Calculated properties

BaPdGe3 in I4mm by PBEsol -> atomic volume 21.1 Å³/atom
Sr2Ag3Al in Cm by PET-MAD-S 1.6 (machine-learned potential) -> atomic volume 25.4 Å³/atom
RbSiH2 in C2, +1% biaxial strain in the (100) plane by PET-MAD-S 1.6+D3(BJ) (machine-learned potential) -> atomic volume 24.7 Å³/atom
ScAl4P5 in I-4 by r2SCAN -> atomic volume 21.6 Å³/atom
GaAl3N4 in P-43m, -1.5% biaxial strain in the (111) plane by PET-OMAD-S+D3(BJ) (machine-learned potential) -> atomic volume 10.3 Å³/atom
Sr2Ca2Bi2S in I4/mmm, -4.5% uniaxial strain along [001] by HSE06 -> atomic volume 32.9 Å³/atom
Cs2Sb2STe3 in P1 by MS0 -> atomic volume 46.1 Å³/atom
CuBC4N4 in P-43m by PBEsol -> atomic volume 15.5 Å³/atom